Simulation summary

DFT (r2SCAN) run on Al2Ru3CoNb4 (C2) finished: mean interatomic distance between cobalt and its 10 nearest neighbouring atoms = 2.636 angstrom, mean interatomic distance between ruthenium and its 10 nearest neighbouring atoms = 2.689 angstrom